Calculations on the reaction SiI2CH3* → CH3* + SiI2* on Si/Ti-terminated C54-TiSi2(131) (axes a < b < c) with r2SCAN+rVV10//rev-vdW-DF2 (remark: the same calculation in rev-vdW-DF2 missed its lab check; only an estimate, as no saddle converged) yield a reaction barrier measured from the adsorbed reactant of 1.52 eV. Calculations on the reaction HCHO* → CH2* + O* on Mo(110) precovered with 2.3 (Cp) per nm² (1.75 nm² cell) with r2SCAN+rVV10//rev-vdW-DF2 (remark: the same calculation in rev-vdW-DF2 missed its lab check on clean surfaces' barriers) yield a reaction barrier measured from the adsorbed reactant of 0.54 eV and a reverse reaction barrier with respect to separately adsorbed products of 2.28 eV. Calculations on the reaction CH3C* → CH2C* + H* on Ni/Si-terminated NiSi(010) (axes b < a < c) with rev-vdW-DF2 (remark: this method missed its lab check) yield a reaction barrier measured from the adsorbed reactant of 0.58 eV. With RPBE//rev-vdW-DF2, we obtain for the elementary step SiH2OC(CH3)(CHC(CH3)(O))(ads) → acac(ads) + SiH2(ads) on the Ru(10-11) surface (acac: acetylacetonate) (remark: the barrier may be too low, as DFT didn't follow the whole path) a reaction barrier measured from the adsorbed reactant of 0.08 eV.